First-principles data

amorphous InGaZnO4, metal with a share of the trapped electrons at an O vacancy (charge 0) by HSE06 on r2SCAN geometries (remark: such values missed their lab check; a learned potential made the glass; some sites may ionize in a larger cell; some sites include a lasting rearrangement of the glass) → size of the quadrupole coupling C_Q of ⁷¹Ga (mean over the 7 sites where it's bonded to 4 O) 20.8 MHz